Simulation summary

RPBE//rev-vdW-DF2 predicts that RuH(PF2)2(PF3)* → RuH(PF2)(PF3)* + PF2* on Ru(0001) (remark: an earlier saddle may be higher) has an activation energy from the adsorbed reactant of 0.69 eV.

RPBE//rev-vdW-DF2 predicts that CHCHC* → CHC* + CH* on Ir(211) has an activation energy from the adsorbed reactant of 1.45 eV.